First-principles data

At the DFT-r2SCAN level, the 119Sn Mössbauer spectrum of Sc3Pt4Sn4 intermetallic (Immm, #71) shows a mean isomer shift against CaSnO3 or SnO2 of 1.51 mm/s.
At the r²SCAN+rVV10 level, the 119Sn Mössbauer spectrum of MnSn3Br6Cl2 (C2/m, #12) shows a mean isomer shift against CaSnO3 or SnO2 of 4.26 mm/s.
At the DFT-r2SCAN level, the 119Sn Mössbauer spectrum of Ba3CaSn3 (Cmcm) shows a mean isomer shift against CaSnO3 or SnO2 of 1.99 mm/s.
At the DFT-r2SCAN level, the 119Sn Mössbauer spectrum of Ba2CaAu3Sn4 intermetallic (P-4m2, #115) shows a mean isomer shift against CaSnO3 or SnO2 of 2.15 mm/s.